At the r²SCAN+rVV10 level, rock-salt GaN doped with 50 at.% Y (cation basis) (zero pressure, one Ga$_{24}$Y$_{24}$N$_{48}$ SQS) (remark: this method missed its lab check) shows an energy relative to the wurtzite phase of 230.5 meV per formula unit.
According to RPBE, Mn substituting for Ru at the Σ3 (111)[1$\bar{1}$0] symmetric tilt grain boundary in RuAl with the CsCl structure (Γ = 1/0.62 atoms/nm²) (remark: not checked against measurements; the fracture surfaces are metastable) has a Rice-Wang change in work of separation per solute atom, solute at its most stable site on either fracture surface (negative if embrittling) of -0.98 eV.
According to r²SCAN+rVV10, a wurtzite Al$_{0.67}$Sc$_{0.33}$N(0001) thin-film capacitor with its top and bottom Al(111) electrodes shorted together (8 cation planes thick, ordered alloy with zigzag chains of the rarer cation, fcc Al strained to fit the film, abrupt single-domain model, with 1/3 N removed and 1/3 O added for each outermost cation at its top interface, polarized away from the top interface) (remark: not checked against measurements) has a normal component of the zero-field polarization for the geometry of the film's central layers, measured from the centrosymmetric layered hexagonal structure of 107.6 μC/cm², a D at the film center of 108.4 μC/cm², a perpendicular strain ε$_{⊥}$ at the centre of the film, measured from bulk with the same in-plane lattice of 0.2 % and an average out-of-plane polar cation–anion displacement in the bulk of 0.50 Å.
At the HSE06 hybrid DFT level, Re on Ga's site in InGaZnO4 (space group P2/m) (with its cations ordered, net spin 1 μB at charge +3 and 2 μB at charge +2) (remark: such energies were too low in their lab check) shows a vertical emission energy for radiative electron capture at charge state +3 of 0.83 eV, a vertical photoionization energy for electron emission from charge state +2 of 2.82 eV, a vertical emission energy for radiative capture of a hole by the defect in charge state +2 of 0.20 eV and a vertical optical transition energy for hole ionization at q = +3 of 2.19 eV.
According to a mean-field microkinetic model on r²SCAN+rVV10//rev-vdW-DF2 (worse than guessing on published processes), thermal ALD of Ru on Ru(0001) from Ru(MeCp)2, then O2, then CH3OH (doses: 10 Pa for 2 s then 100 Pa for 10 s then 100 Pa for 10 s, with 5 s purges) (remark: this model missed its lab check; the model has no sink for the precursor's carbon, so any that stays limits growth; no growth of Ru; that may be false, as this functional puts deposition too far uphill) has a net Ru growth per cycle at 200 °C of 0.14 atoms/nm².
According to r²SCAN+rVV10, isopropoxodimethylaluminium adsorbed on a full inhibitor layer of acetic acid (bound by AcOH + OH* → C2H3O2* + H2O; 3.4 per nm²) on amorphous SiO2 with 4.1 OH per nm² (1.45 nm² cell) (remark: not checked against measurements; one patch of a glass that a learned potential made; the slab has a lower form) has an energy change on adsorption of the intact molecule (negative if bound) of -1.46 eV.
At the r2SCAN meta-GGA level, Ca-doped tetragonal (P42/nmc) ZrO$_{2}$ with Ca on 3.12% of cation sites and compensating vacancies on 1.56% of O sites (Zr$_{31}$CaO$_{63}$ SQS supercell, one configuration, matched to the polar phase's (111) plane at +1% biaxial strain, own lowest-energy orientation) (remark: the same calculation in r2SCAN+rVV10 missed its lab check) shows a total energy relative to the ferroelectric orthorhombic (Pca2_1) film of 19.2 meV per formula unit.
At the r²SCAN-D4//ωB97X-D3(BJ) level, Ga–H bond scission on electron attachment to gas-phase GaH giving Ga⁻ and neutral H (remark: not checked against measurements; an atom's spin-orbit lowering may be too small) shows a 0 K thermochemical limit for the reaction of 2.32 eV.
At the r²SCAN+rVV10 on r²SCAN geometries level, an Mo atom inserted into amorphous HfAl$_{2}$O$_{5}$ (defect charge 0, energetically preferred site of each cell, arithmetic mean over cells) (remark: not checked against measurements; a learned potential made the glass; the glass settled further in some cells) shows a formation energy with μ_Mo = E(bulk Mo) of 4.12 eV and an E$_{sol}$ vs. isolated Mo atom of -1.86 eV.
According to RPBE-D3//r²SCAN+rVV10, Zr(NEtMe)4 adsorbed on bare α-Al2O3(0001) (coverage 0.73 per nm², intact) (remark: not checked against measurements) has an energy of adsorption, negative when adsorption is favorable of -5.71 eV.
At the r²SCAN-D4/SMD//B3LYP-D4 level, the aqueous cleavage of the Ge-O bond of GeH2(SiH3)-OH (a cluster model of SiGe) by H3PO4 (3 further explicit waters, etchant at 1 mol/L, associative path) (remark: this method missed its lab check; the change with temperature is unreliable) shows a log₁₀(k$_{TST}$/s⁻¹) per bond (80 °C, [etchant] = 1 M) of 5.1 and a log₁₀(k$_{TST}$/s⁻¹) per bond (160 °C, [etchant] = 1 M) of 4.9.
At the r2SCAN meta-GGA level, the Σ29 (423)[11-2] symmetric tilt grain boundary in fcc Rh (remark: not checked against measurements) shows a work of separation (W$_{sep}$) of 3.79 J/m^2.
According to r²SCAN-D4/SMD//B3LYP-D4, the aqueous cleavage of the Si-B bond of SiH2(OH)-BH3⁻ (a cluster model of boron-doped silicon) by F⁻ (extra explicit H2O: 3, etchant: 1 mol/L, pathway: direct, no adduct) (remark: this method missed its lab check; the change with temperature is unreliable; continuum solvation is poor at so high a charge) has a log₁₀(k$_{TST}$/s⁻¹) per bond (80 °C, [etchant] = 1 M) of -8.4.
At the r²SCAN+rVV10 level, W_Zr defect in a free-standing 1T-ZrSe$_{2}$ monolayer (remark: such values missed their lab check) shows an E(+1/+2) - E$_{VBM}$ of -0.16 eV, an E$_{CBM}$ - E(+1/+2) of 1.00 eV, an ε(+2/+1) vs. vacuum of -6.15 eV, an E(0/+1) - E$_{VBM}$ of 0.16 eV, an E$_{CBM}$ - E(0/+1) of 0.68 eV and an ε(+1/0) vs. vacuum of -5.83 eV.
At the RPBE//r²SCAN+rVV10 level, the etch step *IrF + *F → IrF2(g) (the Ir is an adatom, and takes F from the terrace) on Ir(111) with 3.9 F per nm² on its terrace (1.02 nm² cell) (remark: not checked against measurements; the open-shell product is less sure) shows a ΔE$_{r}$ for forming the separated products of 3.14 eV and a product desorption energy from the most stable adsorption geometry found of 2.84 eV.
According to r²SCAN+rVV10, a single Co adatom on Cu(111) with a quarter monolayer of S (remark: this method missed its lab check on metal adatoms; the added element's arrangement is assumed) has an E$_{ad}$, free-atom reference (negative for exothermic adsorption) of -4.298 eV.
According to r²SCAN + Boltzmann transport, B2 nickel monoaluminide (remark: this method missed its lab check) has an EMFP at 295 K (ρλ product / phonon-limited resistivity) of 13.8 nm and an electronic mean free path at 295 K, weighted by contribution to the current of 19.7 nm.
According to ωB97X-D3(BJ), the gas-phase reaction MoH2Cp2 + Si(OH)(NH2)3 → MoH(OSi(NH2)3)Cp2 + H2 (second reactant: a molecular model of a silanol on nitride; surface modeled: silicon nitride) has a reaction entropy ΔS$_{r}$ (298 K, 1 bar) of -66.7 J/(mol K) and a ΔZPE of reaction of -16.7 kJ/mol.
At the LAK ΔSCF on r²SCAN geometries level, a Zn atom (with a share of the trapped electrons; neighbours O at 1.89 and 1.97 Å; nearest metal Ga at 2.37 Å; 2.52 Å from the defect) at an O vacancy holding one H (charge -1; as H on metal; the missing O was bonded to 2 Ga and 1 Zn; nearest metals Ga at 1.8 Å, Zn at 2.0 Å, Ga at 2.4 Å, Zn at 2.5 Å and Zn at 3.1 Å) in amorphous phase of In-Ga-Zn-O with 1:3:6 cation stoichiometry (remark: not checked against measurements; a learned potential made the glass; it may ionize in a larger cell; metals trap two of the electrons, and in HSE06 such forms are almost never as stable as charge +1; without the cell's charged background, about 0.2 eV higher per unit of positive charge) shows a ΔBE(Zn 2p) relative to the Zn mean in the defect-free film of -0.22 eV.
At the HSE06 on r²SCAN geometries level, an O atom (bonded to 2 Ga and 1 Zn; 2.11 Å from the defect) at an O vacancy (charge +2; the missing O was bonded to 3 Ga and 1 Zn; nearest metals Ga at 1.9 Å, Zn at 2.4 Å, Ga at 2.4 Å, Ga at 2.5 Å and Ga at 3.2 Å) in amorphous Ga-Zn-O with Ga:Zn = 5:1 (remark: such values missed their lab check; a learned potential made the glass) shows a ¹⁷O C_Q of 6.17 MHz.
At the r2SCAN meta-GGA level, a Zn atom (neighbours O at 1.95, 1.99, 2.03 and 2.05 Å; nearest metal In at 3.02 Å; 2.24 Å from the defect) at interstitial H (charge +1; as a hydroxyl; nearest metals Zn at 2.2 Å, Zn at 2.5 Å, In at 2.6 Å, In at 2.7 Å and Ga at 2.9 Å) in amorphous phase of In-Ga-Zn-O with 5:1:6 cation stoichiometry (remark: such values missed their lab check; a learned potential made the glass) shows an electric quadrupole interaction constant C_Q(⁶⁷Zn) of 23.1 MHz and a quadrupolar asymmetry parameter η$_{Q}$ of 0.68.
According to PBEsol ΔSCF on r²SCAN geometries, an O atom (bonded to 1 H at 0.97 Å, 1 Ti at 2.06 Å and 1 Zr at 2.12 Å; bonded to the added H; 1.9 Å into the monoclinic ZrO2(010) from the electrode's outer plane) at interstitial H (2.0 Å into the monoclinic ZrO2(010) from the electrode's outer plane) in a stack of monoclinic ZrO2(010) between TiN(001) electrodes with 5.5 more O per nm² (remark: atoms' shifts narrowly missed their lab check; one small model of the interface; the shift's zero is unsure by a few tenths of an eV) has an O 1s binding energy shift referenced to the average in defect-free monoclinic ZrO$_{2}$(010) at 3–5.5 Å from the metal of 1.02 eV, an O 1s core-level shift in the initial-state approximation, referenced to the average over sites 3–5.5 Å from the metal in defect-free m-ZrO$_{2}$(010) of 0.54 eV and an O 1s ΔBE, final-state part (ref. mean line 3–5.5 Å from the metal in defect-free m-ZrO$_{2}$(010)) of 0.48 eV.
According to transition-state theory with Eckart tunneling on r²SCAN-D4//ωB97X-D3(BJ), the metathesis reaction SiHCl$_{3}$ + AlH(CH$_{3}$)$_{2}$ → SiH$_{2}$Cl$_{2}$ + Al(CH$_{3}$)$_{2}$Cl in the gas phase (remark: not checked against measurements; overstated, as the saddle lies below the reactants) has a base-10 logarithm of the limiting high-pressure rate constant k$_{∞}$ in cm³ molecule⁻¹ s⁻¹ at 100 °C of -13.8, a base-10 logarithm of the limiting high-pressure rate constant k$_{∞}$ in cm³ molecule⁻¹ s⁻¹ at 200 °C of -14.0, a base-10 logarithm of the limiting high-pressure rate constant k$_{∞}$ in cm³ molecule⁻¹ s⁻¹ at 300 °C of -14.2 and a base-10 logarithm of the limiting high-pressure rate constant k$_{∞}$ in cm³ molecule⁻¹ s⁻¹ at 400 °C of -14.2.
According to HSE06 ΔSCF, an O atom (bonded to 1 H at 0.97 Å, 1 Al at 1.96 Å and 2 In at 2.19 to 2.46 Å; bonded to the added H; 0.5 Å into the amorphous Al2O3 from the interface) at interstitial H (charge +1; 1.2 Å into the amorphous Al2O3 from the interface) in a stack of amorphous Al$_{2}$O$_{3}$ film on amorphous In$_{3}$GaZn$_{2}$O$_{8}$ (remark: atoms' shifts narrowly missed their lab check; one small model of the interface; includes a wider rearrangement of the stack) has a defect-induced shift in the O 1s binding energy of the same atom of 2.09 eV.
At the HSE06 hybrid DFT level, the point defect Pt$_{\mathrm{Al}}$ in monoclinic Al$_{7}$GaN$_{8}$ (space group No. 8) (ordered compound, not a random alloy, Wyckoff site 2a, 4 × N at d$_{avg}$ = 1.90 Å) shows a highest thermodynamically stable charge state of 2 e and a minimum stable charge state of -3 e.
According to r²SCAN+rVV10, wurtzite-structure ZnO containing 8.33 at.% lithium and 8.33 at.% aluminum relative to total cations (fully relaxed, single Zn$_{40}$Li$_{4}$Al$_{4}$O$_{48}$ SQS, single domain) has a frozen-ion piezoelectric constant e33 of -0.58 C/m², an e33^int of 1.86 C/m² and a C33 (clamped-ion) of 310 GPa.
According to PBEsol on r²SCAN+rVV10 geometries, a free-standing ZrO$_{2}$ slab (parent phase: tetragonal P42/nmc, orientation: (101), cation layers: 6) (indices based on a 3.6 × 3.6 × 5.2 Å unit cell, no adsorbates, 2 Y_Zr + 1 V_O per 45 Å² cell, dopants at the slab center) (remark: not checked against measurements; the doped film is only metastable) has a solution energy E$_{sol}$ with respect to C-type Y$_{2}$O$_{3}$ and monoclinic ZrO$_{2}$ of -0.169 eV per Y and a vacuum-level step change abs(ΔE$_{vac}$(doped) − ΔE$_{vac}$(undoped)) of 0.05 eV.
At the DD-r²SCAN level, Pt on Hf's site in HfZrO4 (space group Pc) (net spin 1 μB at charge -1 and 0 μB at charge -2, in a metastable form at charge -1) (remark: the host also self-traps holes; from an extrapolated curve; such barriers missed their lab check, and real ones can be far lower) shows a classical hole capture barrier at charge -2 from the configuration coordinate diagram of 0.50 eV.
At the B2GP-PLYP-D3(BJ)//ωB97X-D3(BJ) level, dissociative ionization of gaseous MoF$_{3}$(NH$_{2}$) by electron impact to give MoF$_{3}$ + NH$_{2}$⁺ + 2 e⁻ (remark: not checked against measurements) shows a 0 K thermochemical limit for the reaction of 14.00 eV.
At the r2SCAN meta-GGA level, an O atom (bonded to 1 In, 1 Ga and 1 Zn; 3.95 Å from the defect) at an O vacancy (charge 0; the missing O was bonded to 3 In and 1 Zn; nearest metals Zn at 1.8 Å, In at 2.1 Å, In at 2.6 Å, In at 2.7 Å and Ga at 3.1 Å) in amorphous phase of In-Ga-Zn-O with 4:2:3 cation stoichiometry (remark: such values missed their lab check; a learned potential made the glass) shows a ¹⁷O C_Q of 4.39 MHz and a quadrupolar asymmetry parameter η$_{Q}$ of 0.31.
According to DFT-LDA, wurtzite AlN with Ca on 16.7% of the cation sites and Ti on 16.7% of the cation sites ((0001) film at -2% biaxial strain, one quasi-random Al32Ca8Ti8N48 cell, single domain) (remark: not checked against measurements) has a piezoelectric coefficient e$_{33}$ of 1.33 C/m², a piezoelectric coefficient e$_{31}$ of -0.73 C/m², a piezoelectric coefficient e$_{15}$ of -0.47 C/m² and an e$_{31}$,f of -1.35 C/m².
According to r²SCAN+rVV10, the reaction N-H* + Ta(NtBu)(NMe2)3 → N-Ta(NHtBu)(NMe2)3* (Ta(NtBu)(NMe2)3 = (tert-butylimido)tris(dimethylamido)tantalum) on amorphous Si$_{3}$N$_{4}$ film surface with NH$_{2}$ and NH site densities of 4.3 and 4.3 nm⁻², respectively (slab cell with a surface area of 1.16 nm²) (remark: this method missed its lab check on barriers; crowded by its periodic images; its edge-sharing tetrahedra may be unusually reactive; one patch of a glass that a learned potential made; the slab has a lower form) has a ΔE‡ (from the adsorbed state) of 0.70 eV.